DFT results

[r2SCAN meta-GGA] calcium rhodium zinc germanide Ca₂RhZn₃Ge₄ (P4̄m2): average net Bader charge per Ca atom = 1.41 e, average net Bader charge per Rh atom = -0.75 e, average net Bader charge per Zn atom = 0.01 e, average net Bader charge per Ge atom = -0.52 e
[r2SCAN meta-GGA] Y-Pt-Au-Ga compound YPtAuGa₂ (P4/nmm): bulk modulus = 125 GPa